With transition-state theory on rev-vdW-DF2//r²SCAN+rVV10, we obtain for the reaction Ga-O-H* + TiCl4 → Ga-O-TiCl3* + HCl (next cycle's ligand exchange; following O-H* + GaMe3 → O-GaMe2* + CH4 and then O-GaMe2* + H2O → O-GaMe(OH)* + CH4 and then O-GaMe(OH)* + H2O → O-Ga(OH)2* + CH4; the grafted Ga is bonded to one O and one OH of the surface) on α-cristobalite SiO2(101) with a single-silanol density of 4.9 nm⁻² (simulation cell of area 1.63 nm²) (remark: r2SCAN+rVV10 missed its lab check on barriers; the starting surface has a lower form) a log10 of the pseudo-first-order rate constant (s⁻¹) for reaction of a free site with the gas at 1 Torr and 300 °C of 4.0, a log10 of the pseudo-first-order rate constant (s⁻¹) for reaction of a free site with the gas at 1 Torr and 400 °C of 3.5, a log10 of the rate constant (s⁻¹) for reaction from the adsorbed state at 100 °C of 6.6, a log10 of the rate constant (s⁻¹) for reaction from the adsorbed state at 200 °C of 8.1, a log10 of the rate constant (s⁻¹) for reaction from the adsorbed state at 300 °C of 9.0 and a log10 of the rate constant (s⁻¹) for reaction from the adsorbed state at 400 °C of 9.7.

With transition-state theory on rev-vdW-DF2//r²SCAN+rVV10, we obtain for the etch step (*Si)(*SiH)2Si• + COF2(g) → (*Si)(*SiH)2SiF + COF(g) (the dangling bond taking F from COF2) on Si(110):H (1 H per top Si) (in-plane cell area of 1.25 nm²) (remark: r2SCAN+rVV10 missed its lab check on barriers; semilocal DFT tends to lower or remove radicals' barriers) a log₁₀[r(1 Torr, 25 °C)/s⁻¹] for reaction from the gas phase (r per free site) of -9.6, a log₁₀[r(1 Torr, 250 °C)/s⁻¹] for reaction from the gas phase (r per free site) of -4.3, a log₁₀[r(1 Torr, 600 °C)/s⁻¹] for reaction from the gas phase (r per free site) of -1.2, a log10 of the rate constant in s⁻¹ for reaction from the adsorbed state at 25 °C of -1.8 and a log10 of the rate constant in s⁻¹ for reaction from the adsorbed state at 250 °C of 4.4.